BiRbSn (space group I-42d) by DD-r²SCANH with spin-orbit coupling => theoretical band gap 1.2 eV